DFT results

| Compound | Space group | Case | Method | Remark | Result |
|---|---|---|---|---|---|
| Ag2 In2 Sn1 | No. 127 | (100) surface plane, 16.4 Å thick | OFR2 | - | E_vac − EF 4.08 eV |
| BeZnS2 | Pna21 | neutral Cu interstitial, 32-atom cell | HSE | - | calculated widest band gap in the vicinity of the Fermi level 3.503 eV; calculated occupied-unoccupied gap 0.000 eV |
| In1 Zr5 | No. 65 | (010) surface plane, 6.8 Å thick | HISS | - | E_vac − EF 3.61 eV |
| H1 I2 Sc1 | No. 160 | - | r²SCAN+D3(BJ) | - | directional harmonic mean hole mass ⟨1/mh*⟩⁻¹ 1.195 mₑ; arithmetic mean of the Voigt and Reuss shear moduli 16.31 GPa; Hill-averaged Young's modulus 41.20 GPa; elastic constant C11 91.21 GPa; elastic constant C12 31.86 GPa; elastic constant C13 5.73 GPa |
| ordered Mg₀.₂₅Cd₀.₂₅Zn₀.₅Se | No. 8 | - | HSE | - | calculated widest band gap in the vicinity of the Fermi level 2.268 eV; calculated occupied-unoccupied gap 2.268 eV |
| Ga2 V1 | No. 70 | - | WC | - | electronic DOS in a window of about ±0.4 eV centered on the Fermi energy 0.756 states/eV per atom |
| Cl1 Lu1 O4 W1 | No. 2 | neutral vacancy on the lutetium sublattice (V_Lu), 42-atom host supercell | DD-r²SCANH | - | calculated occupied-unoccupied gap 3.072 eV; net spin magnetic moment per cell 1 μ_B; maximum local spin moment 0.501 μ_B |
| Ga5 P3 Se3 | No. 6 | substitutional arsenic on the selenium site (As_Se) (2-fold site), sublattice concentration 1/9 | HSE | - | calculated widest band gap in the vicinity of the Fermi level 1.146 eV; calculated occupied-unoccupied gap 0.000 eV |
| Au1 Co2 Hf2 | No. 127 | (100) surface plane, 3.5 Å thick | LDA | doubtful | spin polarisation in the vicinity of the Fermi level -29.53 % |
| Ag4 O4 S1 Te1 | No. 198 | substitutional cadmium on the silver site (Cd_Ag) (3-fold site), sublattice concentration 1/16 | r²SCAN | - | ΔE_sub -0.42 eV |
| Al5 Co2 | No. 194 | - | GGA-PBEsol | - | electronic DOS in a window of about ±0.4 eV centered on the Fermi energy 0.284 states/eV per atom |
| ordered In₀.₄Ga₀.₆P₀.₄Sb₀.₆ | No. 8 | (010) surface plane, 4.2 Å thick | GGA-PBEsol | - | ionisation energy 5.05 eV |
| S1 Se1 W1 | No. 51 | nanosheet, 1L | rev-vdW-DF2 | - | directional harmonic mean hole mass ⟨1/mh*⟩⁻¹ 0.419 mₑ |
| Ag1 Au2 Ca2 In3 Y1 | No. 38 | - | MACE-MPA-0 (machine-learned potential) | - | arithmetic mean of the Voigt and Reuss shear moduli 22.93 GPa; Hill-averaged Young's modulus 60.26 GPa; Poisson's ratio from the Hill-averaged bulk and shear moduli 0.314; longitudinal sound velocity vl (polycrystalline) 3.305 km/s; polycrystalline transverse sound velocity 1.720 km/s; Debye temperature ΘD from the average sound velocity 198.2 K |
| Pb4SSe3 | C2/m | (010) surface, 8.6 Å film | SCAN | - | calculated direct band gap 1.482 eV |
| natisite-type Na₂TiGeO₅ | - | substitutional antimony on the germanium site (Sb_Ge), sublattice concentration 1/4 | GGA-PBEsol | - | net spin magnetic moment per cell 1 μ_B; maximum local spin moment 0.123 μ_B |
| Bi2 Ca2 Cd1 | No. 36 | (100) surface plane, 9.5 Å thick | vdW-DF3-opt1 | - | CBM depth below vacuum 3.84 eV |
| In1 Mg2 N4 P1 | No. 31 | - | TM | - | calculated widest band gap in the vicinity of the Fermi level 1.941 eV; calculated occupied-unoccupied gap 1.941 eV |
| Ag1 Au2 | No. 141 | neutral vacancy on the gold sublattice (V_Au) (next to 4 Ag and 8 Au), 24-atom simulation cell, Ag-rich chemical potentials | optB88-vdW | doubtful: it includes the strain energy of another functional's geometry | E_form 0.43 eV |
| CsKCa2Bi2 | P4mm | - | PET-OMat-S (machine-learned potential) | - | B0 15 GPa |
| C1 In2 O1 Y6 | No. 225 | substitutional boron on the oxygen site (B_O), sublattice concentration 1/4 | LDA | doubtful: it includes the strain energy of another functional's geometry | ΔE_sub 7.40 eV |
| Ge4 Se1 Sn2 Te5 | No. 156 | substitutional bismuth on the tin site (Bi_Sn) (3-fold site), sublattice concentration 1/6 | GGA-PBEsol | - | ΔE_sub 0.66 eV |
| Sr2AlBiO6 | P21/c | neutral O vacancy (site 3 of 3), 40-atom cell, from the pure elements | r²SCAN+D3(BJ)-ATM | doubtful: it includes the strain energy of another functional's geometry | E_form 2.23 eV |
| Zr2RuGa8 | P4/mmm | Sn substituting for Ga (site 2 of 3), 1 in 32 | HSE | - | electronic DOS in a window of about ±0.4 eV centered on the Fermi energy 0.324 states/eV per atom |